DFT results

crystal & space group & system & method & remark & isotropic hf interaction constant a of ⁶⁹Ga [MHz] & b(⁶⁹Ga) (axial hf term, A∥ = a + 2b) [MHz] \\
\hline
wurtzite GaN & P6$_{3}$mc & Mn-Li pair (Mn$_\text{Ga}$–Li$_\text{Ga}$), charge +1, spin 1/2, about Cs symmetry, nucleus: Ga with 4 N at 1.92 to 2.00 Å, 3.17 Å from the atom with the most spin, mean of 2 alike & PBEsol on HSE06 geometries & the ground state is unsure; may not be the lowest state of this charge; may be spin-contaminated; the isotropic part lacks core polarization & 62.9 & 6.09 \\